Task: estimate the DFT-PBEsol result for Ba1 Ga1 Ni1 Pd1 (R3m).
Answer: N(E) within ~0.2 eV of E<sub>F</sub> 0.501 states/eV per atom, Fermi-surface average of v<sub>F</sub> 4.420 10⁵ m/s, Hill-averaged shear modulus G<sub>H</sub> 23.08 GPa, Young's modulus E in the Hill approximation 61.47 GPa, elastic stiffness c11 119.6 GPa and elastic stiffness c12 54.31 GPa

Q: What does DFT-PBEsol give for YPd2Sn2 (P4/nmm)?
A: The N(E) within ~0.2 eV of E<sub>F</sub> is 0.554 states/eV per atom.

Q: What does MS1 give for Ge1 Ni1 Si1 Ti1(100) surface (Pmn2<sub>1</sub>) (film thickness 5.8 Å)?
A: The N(E) within ~0.2 eV of E<sub>F</sub> is 0.757 states/eV per atom.

Task: estimate the DFT-PBEsol result for the (11-20) surface of Zr2Nb2CN3 (R3m) (6.4 Å film).
Answer: N(E) within ~0.2 eV of E<sub>F</sub> 0.496 states/eV per atom